Q: What does HSE06+D3(BJ) give for C10H4F3NO2S (space group P21/c) (P = 6 GPa)?
A: The computed direct band gap is 3.642 eV.

Q: What does DFT (LDA) give for CdB2O4 (space group I4/m) (-3.6% [001] uniaxial strain, lateral dimensions fixed)?
A: The computed direct band gap is 3.776 eV.

Q: What does HSE06+D3 give for C8H8Cl4 (space group P21/c)?
A: The computed direct band gap is 5.023 eV and the m_h* (harmonic average over directions) is 1.899 mₑ.

Task: estimate the GW (G0W0 from HSE06) result for Y3AlTe6 (space group R-3) (at 2 GPa).
Answer: computed direct band gap 1.963 eV